DFT-r2SCAN gives Co<sub>2</sub>FeSi<sub>2</sub> in C2/m a density of 7.19 g/cm³, an energy above competing phases of 53 meV/atom, a cohesive energy of 5.06 eV/atom and a states at Fermi level of 0.17 per eV per atom.
DFT-PBE predicts that IrSbTe in P2<sub>1</sub>3 has a density of 10.76 g/cm³, an energy above competing phases of -73 meV/atom and a cohesive energy of 4.54 eV/atom. As measured, IrSbTe (P213) has a density of 11.2 g/cm³ (pyrite type, 298 K, ordered, X-ray density).
DFT (LDA) gives HgPd(CN)2 in Imm2 a density of 6.10 g/cm³ and a states at Fermi level of 0.05 per eV per atom.
DFT-r2SCAN gives Pb<sub>3</sub>Zr<sub>5</sub> in P6<sub>3</sub>/mcm a density of 9.47 g/cm³, a cohesive energy of 4.99 eV/atom and a states at Fermi level of 0.55 per eV per atom.
DFT-r2SCAN predicts that Ca<sub>2</sub>Li<sub>2</sub>O<sub>4</sub>Sr in R3m has a density of 3.57 g/cm³ and a cohesive energy of 4.99 eV/atom.
r2SCAN+rVV10 predicts that I<sub>2</sub>La<sub>2</sub>Sn in R-3m has a density of 5.38 g/cm³, an energy above competing phases of -14 meV/atom and a cohesive energy of 4.39 eV/atom.
r2SCAN+rVV10 gives ClNV in Pmmn a density of 3.60 g/cm³, a cohesive energy of 4.96 eV/atom and a states at Fermi level of 0.269 per eV per atom.
DFT-PBE gives CsNbN2 in P41212 a density of 4.83 g/cm³, an energy above competing phases of -172 meV/atom and a cohesive energy of 5.38 eV/atom.
r2SCAN+rVV10 gives orthorhombic stannous fluoride a density of 5.10 g/cm³, an energy above competing phases of 8 meV/atom and a cohesive energy of 4.18 eV/atom. Experimentally, SnF2 (C2/c) has a cohesive energy of 3.81 eV per atom (heats of formation). Experimentally, SnF2 (monoclinic, C2/c) has a density of 4.85 g/cm³.
r2SCAN+rVV10 predicts that Br<sub>4</sub>Cs<sub>2</sub>I<sub>2</sub>Sn in P4<sub>2</sub>/mnm has a density of 4.67 g/cm³, an energy above competing phases of 8 meV/atom and a cohesive energy of 2.86 eV/atom.
DFT-r2SCAN gives In<sub>2</sub>IrNa in Cmcm a density of 8.52 g/cm³, a cohesive energy of 3.46 eV/atom and a states at Fermi level of 0.37 per eV per atom.
DFT-r2SCAN predicts that Li<sub>3</sub>Lu<sub>4</sub>Pt<sub>4</sub>Si<sub>4</sub> in P-43m has a density of 10.61 g/cm³, an energy above competing phases of 94 meV/atom, a cohesive energy of 5.16 eV/atom and a states at Fermi level of 0.27 per eV per atom.